Computed values

B2GP-PLYP-D3(BJ)//ωB97X-D3(BJ) gives the gas-phase dissociative ionization e⁻ + SbH2Et → SbHEt + H⁺ + 2 e⁻ (remark: not checked against measurements) a thermodynamic threshold (T = 0 K) of 16.30 eV.
rev-vdW-DF2 on r2SCAN+rVV10 geometries predicts that the reaction Si-F + HCl → Si-Cl + HF of one molecule with one Si-F bond in fluorosilicate glass (SiOF) with 7 atomic percent fluorine (model composition Si36F8O68) (one representative scissile bond of 1.57 Å, first coordination shells: 1 F and 3 O around the attacked Si, 1 Si around the leaving F) (remark: barely checked against measurements; the glass is a bond-switching model; probably about 0.2 eV too low, to judge by coupled cluster on molecules) has a relative TS energy ΔETS (w.r.t. the gas-phase reactant and guest-free glass) of 1.50 eV and a transition-state energy above the molecule's lowest state beside the bond of 1.87 eV.
r2SCAN+rVV10 gives the reaction InCl3(g) → InCl2* + Cl* (dissociative adsorption) at the two atoms of one dimer (bare Si and bare Si) on otherwise H-covered Si(001)-2×1 (2.36 nm² cell) a zero-point correction to the reaction energy (from the separated reactants to the product) of 0.04 eV.
ωB97X-D3(BJ) gives gaseous HfCl4(PH3)⁻ (doublet, anion of: tetrachloro(phosphine)hafnium) a maximum Hirshfeld atomic spin population for Cl of 0.07 and a phosphine ligand Hirshfeld spin population of 0.23.
DFT-r2SCAN gives the O interstitial (O_{i}) in zinc-blende AlP a Bader charge of the O atom in charge state 0 of -1.63 e and a Bader charge of the O atom in charge state -2 of -1.76 e.
scalar-relativistic MP2 gives an isolated pair of neutral B and N atoms (lowest electronic state found, relative to the separate atoms) (remark: not checked against measurements) an E_int at R = 0.7 Å of 35.51 eV, an E_int at R = 0.8 Å of 16.74 eV, an E_int at R = 0.9 Å of 6.011 eV and an E_int at R = 1 Å of 0.196 eV.
harmonic transition-state theory on rev-vdW-DF2 gives the reaction CH3CC* → CH2CC* + H* on Mo/N-terminated β-Mo2N(001) (remark: this method missed its lab check on barriers; the program warned about an electronic state) a log10 of the reverse rate coefficient in s⁻¹ per surface site at 300 °C, for unit coverages of the reacting species of 5.5.
optB88-vdW//rev-vdW-DF2 gives the reaction Hhfac* → hfac* + H* on Al-terminated θ-CuAl2(001) (Hhfac: hexafluoroacetylacetone (enol), hfac: hexafluoroacetylacetonate) (remark: not checked against measurements; the surface itself rearranges) a reaction energy for separately adsorbed reactants and products of -0.76 eV.
CCSD(T)//ωB97X-D3(BJ) predicts that the gas-phase dissociative electron attachment e⁻ + AlMe3(NHMe2) → AlMe3⁻ + HNMe2 (remark: not checked against measurements) has a thermodynamic threshold (T = 0 K) of 1.26 eV.
ωB97M(2)//PBE0-D3(BJ) predicts that the gas-phase reaction Ni(CH2CHCH2)2 → Ni + CH2CHCH2CH2CHCH2 (remark: the same calculation in ωB97M-V missed its lab check on main-group barriers; the saddle lies below the separated products; the products need a change of spin) has a single-step activation enthalpy at 298 K of 106.1 kJ/mol.
ωB97M-V/SMD//B3LYP-D4 with 12 explicit outer waters predicts that the aqueous species As(HO2)3(OH)3⁻ (octahedral, singlet, ligand bound by 3 O, protonated at O ×3; ligand, in any protonation state: peroxide) has a net IAO charge on the outer-sphere waters of -0.17 e.
transition-state theory on optB88-vdW//r2SCAN+rVV10 predicts that bis(ethylcyclopentadienyl)ruthenium adsorbed on a full inhibitor layer of 3-hexyne (bound by hexyne → C6H9* + ½ H2; 2.7 per nm²) on bare Cu(111) surface (1.48 nm² supercell, gas pressure 10 Pa) (remark: not checked against measurements; with estimated vibrations) has a log10(θ) at adsorption-desorption equilibrium for the intact molecule, 250 °C, reactions ignored of -7.5.
r2SCAN+rVV10 gives the ligand transfer F* + HCl → Cl* + HF, which hands Cl to a top Sc atom (originally bonded to 5 F) on fivefold site of ScF3(100) (cell area 1.62 nm²) a change in zero-point energy from the separated reactants to the separated products of 0.05 eV.
RPBE//rev-vdW-DF2 predicts that SiCl2I2 adsorbed on Mo/Si-terminated tetragonal MoSi2(110) (remark: the same calculation in rev-vdW-DF2 missed its lab check) has a chemisorption or physisorption energy (negative if bound) of -1.15 eV and an E_form using HCl, SiH4, HI and H2 gases as references of -3.64 eV.
transition-state theory on rev-vdW-DF2//r2SCAN+rVV10 predicts that the reaction [C5H14NSi]* + AlEt3 → Et* + [C5H14NSi]AlEt2* (AlEt3 = triethylaluminium) at a full inhibitor layer of (dimethylamino)trimethylsilane (bound by SiMe3(NMe2) → SiC5H14N* + ½ H2; 2.0 per nm²) on bare W(110) surface (1.48 nm² supercell, gas pressure 10 Pa) (remark: not checked against measurements; the product can fall back, so it assumes a further step that takes 1 s; with estimated vibrations) has a log10 of the net rate per site in s⁻¹ at 150 °C, for this reaction in the absence of competing ones of -19.7, a log10 of the net rate per site in s⁻¹ at 250 °C, for this reaction in the absence of competing ones of -18.0 and a log10 of the net rate per site in s⁻¹ at 350 °C, for this reaction in the absence of competing ones of -17.6.
r2SCAN-D4//ωB97X-D3(BJ) gives the product-side complex on the gas-phase ligand-exchange pathway from NbCl5 + Al(CH3)3 to Nb(CH3)Cl4 + Al(CH3)2Cl (2S+1 = 1) (remark: not checked against measurements) an enthalpy minus the summed enthalpies of the isolated reactants, all at 298 K of -109.1 kJ/mol.
transition-state theory with Eckart tunneling on r2SCAN-D4//ωB97X-D3(BJ) predicts that the oxidative addition Ir(acac)(g) + CH3OH(g) → IrH(CH3O)(acac)(g) (acac: acetylacetonate) (remark: the same calculation in ωB97M-V missed its lab check on rates; in ωB97M-V at 300 °C it's limited by collisions, so only an upper bound; overstated, as the saddle lies below the reactants; may be far slower at low pressure) has a common logarithm of the high-pressure limiting rate coefficient in cm³ molecule⁻¹ s⁻¹ at 100 °C of -9.4, a common logarithm of the high-pressure limiting rate coefficient in cm³ molecule⁻¹ s⁻¹ at 200 °C of -9.3, a common logarithm of the high-pressure limiting rate coefficient in cm³ molecule⁻¹ s⁻¹ at 300 °C of -9.3 and a common logarithm of the high-pressure limiting rate coefficient in cm³ molecule⁻¹ s⁻¹ at 400 °C of -9.3.
r2SCAN+rVV10 predicts that the reaction N-H* + Si3H8 → N-SiH2(SiH3)* + SiH4 on a-Si2N2O with mixed termination (1.7 NH2 + 3.4 OH + 3.4 NH per nm²) (supercell area of 1.18 nm²) (remark: one patch of a glass that a learned potential made; the slab has a lower form) has a H–Si separation at the saddle point for the bond that forms of 2.51 Å, a Si–N separation at the saddle point for the bond that forms of 1.87 Å, a N–H separation at the saddle point for the bond that breaks of 1.04 Å, a Si-Si distance at the transition state, for a bond that the reaction breaks of 3.08 Å and a lower bound on the imaginary frequency of the transition state of 75 cm-1.
DFT-r2SCAN predicts that Si on the Ni site at the (011) twin boundary in MnP-type NiSi (solute concentration per unit boundary area: 1.51 nm⁻²) (remark: not checked against measurements) has a lowest segregation energy relative to the same kind of site in bulk NiSi (negative if bound) of -0.37 eV.
DFT-r2SCAN gives a Zn atom (bonded to 4 O; 2.49 Å from the defect) at interstitial H (charge -1; as a hydroxyl; nearest metals Zn at 2.3 Å, In at 2.4 Å, Zn at 2.4 Å, Zn at 2.5 Å and Zn at 2.8 Å) in amorphous InGaZnO4 (remark: not checked against measurements; a learned potential made the glass; it may ionize in a larger cell; metals trap two of the electrons, and in HSE06 such forms are almost never as stable as charge +1; includes a lasting rearrangement of the glass; without the cell's charged background, about 0.2 eV higher per unit of positive charge; with the core hole its sign may differ) an initial-state Zn 1s binding energy relative to the average for zinc in the defect-free film of 0.20 eV and an initial-state ΔBE(Zn 1s) vs. the same atom without the defect of 0.33 eV.
B2GP-PLYP-D3(BJ)//ωB97X-D3(BJ) gives electron-impact cracking of TiF2(NH2) gas to TiF2⁺ + NH2 + 2e⁻ (remark: not checked against measurements) a thermodynamic threshold (T = 0 K) of 11.97 eV.
RPBE gives Co substituting for Ru at the Σ3 (112)[1-10] symmetric tilt grain boundary in CsCl-type RuAl (one solute atom per 0.87 nm²) (remark: not checked against measurements) a Rice-Wang embrittlement energy per solute atom, signed negative for embrittlers and positive for cohesion enhancers, solute at its lowest-energy site on either fracture surface of -0.27 eV.
PBE0-D3(BJ)//ωB97X-D3(BJ) gives the gas-phase dissociation BMeF → BMe + F (remark: not checked against measurements) a bond dissociation energy at 0 K of 6.15 eV.
LAK on r2SCAN geometries predicts that P-4m2 Si3Ge with 2.5×10²⁰ B atoms/cm³ occupying 2.08% of the Ge positions (atomically ordered alloy, neutral dopants on a regular lattice, r2SCAN cell of the dopant-free crystal, SOC off) (remark: not checked against measurements) has a root-mean-square matrix element for hole scattering by dopants, multiplied by the cell volume, at wavevector transfer 0.40 Å⁻¹ and 0.08 eV from the band edge of 62 eV Å³.